First-principles data

[PBEsol on r2SCAN+rVV10 geometries] a (111) superlattice of perovskite CaTiO3 and CaZrO3, 2 and 2 cation planes in turn, stress-free, space group Pc, pseudocubic axes a ≤ b ≤ c (remark: not checked against measurements): average Born effective charge of Ca along the a axis = 2.38 e, average Z*_bb(Ca) = 2.44 e, mean Born effective charge Z*_cc of Ca = 2.44 e, average Born effective charge of Ti along the a axis = 6.48 e, average Z*_bb(Ti) = 6.45 e, mean Born effective charge Z*_cc of Ti = 6.45 e
[PBEsol on r2SCAN+rVV10 geometries] CaTiO3 (perovskite, 8 f.u. cell, 1 Na in place of Ca, 1 Nb in place of Ti), single stress-free SQS cell, P1, axes a_pc ≤ b_pc ≤ c_pc (remark: not checked against measurements): average Born effective charge of Ca along the a axis = 2.41 e, average Z*_bb(Ca) = 2.42 e, mean Born effective charge Z*_cc of Ca = 2.48 e, average Born effective charge of Na along the a axis = 1.11 e, average Z*_bb(Na) = 1.16 e, mean Born effective charge Z*_cc of Na = 1.06 e